Calculated properties

compound, space group, system, method, remark, ΔH_f [eV per atom], experimental value
ordered Ta0.5Nb0.5MoS4, -, two-dimensional crystal, r²SCAN, doubtful: it includes the strain energy of another functional's geometry, -1.07, -
ThPt2Si2, #129, -, r²SCAN, -, -1.19, -
AgInTe2, #160, -, revPBE, doubtful: it includes the strain energy of another functional's geometry, 0.03, AgInTe2 (I-42d): formation enthalpy = -123 kJ/mol
InGa2As2Sb, P3m1, -, PET-OMAD-S (machine-learned potential), -, -0.19, -